Simulation summary

crystal, symmetry, system, functional, result
WRuCo₂, P4/mmm, -, PET-OMat-S (machine-learned potential), elastic constant C44 190.2 GPa; Poisson's ratio (Hill average) 0.267; longitudinal speed of sound in a polycrystal 5.775 km/s; transverse speed of sound in a polycrystal 3.255 km/s; elastic Debye temperature 463.5 K
Sr₂MgSe₃, P3̄m1, constrained to the Sr₂MgS₃ lattice, DD-r2SCANH, computed band gap 3.31 eV
CdZn4Se4Te, R3m, -0.8% biaxial strain in the (11-20) plane, SevenNet-l3i5 (machine-learned potential), "energy relative to the unstrained cell 0.905 meV/atom; mean in-plane stress, positive in tension -0.702 GPa"
Y₃NiAl₅, P6̄2m, -, r2SCAN, phonon-limited resistivity at 300 K 24.6 μΩ cm